Computed values

Formula & Symmetry & Case & Theory & Remark & Surface energy [J/m2] \\
\hline
BiTlNaRb & R3m, no. 160 & (11-20) slab, film thickness 7.9 Å & DFT (r2SCAN) & - & 0.26 \\
Sn$_2$InPd$_2$Au & P-3m1, no. 164 & (11-20) slab, film thickness 9.1 Å & DFT (PBEsol) & - & 0.73 \\
InRuSc & I4mm, no. 107 & (1 1 0) slab, film thickness 9.5 Å & PET-OMat-S (machine-learned potential) & - & 1.24 \\
NiPtO$_2$ & R-3m, no. 166 & (11-20) slab, film thickness 4.3 Å & hybrid DFT (HSE06) & not the ground state; doubtful: it includes the strain energy of another functional's geometry & 1.09 \\
RuRb$_2$Cl$_4$Br$_2$ & I4/mmm, no. 139 & (1 0 0) slab, film thickness 14.2 Å & DFT (PBEsol) & - & 0.11 \\
Sc3P & Pnma & (010) surface, 8.3 Å film & PET-OMat-S (machine-learned potential) & - & 1.23 \\
Ir$_5$Ta & Cmmm, no. 65 & (1 0 0) slab, film thickness 7.7 Å & HSE12s & doubtful: it includes the strain energy of another functional's geometry & 3.70 \\
Zn2WO4 & C2/c & (001) surface, 6.5 Å film & SOGGA & doubtful: it includes the strain energy of another functional's geometry & 0.83 \\
InCsBr$_3$ & P-1, no. 2 & (0 1 0) slab, film thickness 15.0 Å & DFT (LDA) & doubtful: it includes the strain energy of another functional's geometry & 0.14 \\
RbNaSe & P4/nmm & (100) surface, 12.0 Å film & HSEsol & doubtful: it includes the strain energy of another functional's geometry & 0.36 \\
AlAuTi & P-6m2, no. 187 & (11-20) slab, film thickness 4.3 Å & DFT (r2SCAN) & - & 1.66 \\
Mo$_2$Si$_3$Ge & Amm2, no. 38 & (0 1 0) slab, film thickness 4.6 Å & DFT (r2SCAN) & - & 2.06 \\
CuGeP$_2$ & I-42d, no. 122 & (1 1 0) slab, film thickness 5.6 Å & r2SCAN+D3(BJ) & - & 1.20 \\
Zr2NiCu & P21/m & (001) surface, 11.9 Å film & HSEsol+SOC & doubtful: it includes the strain energy of another functional's geometry & 2.23 \\
Ni$_2$TaHf$_3$ & Fmm2, no. 42 & (1 1 0) slab, film thickness 8.8 Å & DFT (r2SCAN) & - & 2.29 \\
Hf$_2$N & Pnnm, no. 58 & (0 0 1) slab, film thickness 6.4 Å & optB88-vdW & doubtful: it includes the strain energy of another functional's geometry & 2.54 \\
KGaH2 & Cmcm & (001) surface, 9.0 Å film & DFT (r2SCAN) & - & 0.56 \\
Ga5PAs3Sb & R3m & (11-20) surface, 6.1 Å film & HISS & doubtful: it includes the strain energy of another functional's geometry & 0.75 \\
Ni$_4$Pt & I4/m, no. 87 & (1 1 0) slab, film thickness 8.0 Å & rMS-RPBEl & doubtful: it includes the strain energy of another functional's geometry & 2.36 \\
Cu$_2$SiSe$_4$ & I-42m, no. 121 & (1 0 1) slab, film thickness 4.7 Å & hybrid DFT (HSE06) & doubtful: it includes the strain energy of another functional's geometry & 0.22 \\
InZnZr$_4$ & C2/m, no. 12 & (0 1 0) slab, film thickness 7.8 Å & PET-OMAD-S (machine-learned potential) & - & 1.69 \\
RhLiRb$_2$Br$_6$ & P-3m1, no. 164 & (10-10) slab, film thickness 6.3 Å & DFT (r2SCAN) & - & 0.12 \\
Ga$_3$NiSr & I4mm, no. 107 & (1 0 0) slab, film thickness 6.4 Å & hybrid DFT (HSE06) & doubtful: it includes the strain energy of another functional's geometry & 0.97 \\
Ga4AlP5 & R3m & (11-20) surface, 7.7 Å film & AM05 & doubtful: it includes the strain energy of another functional's geometry & 0.84 \\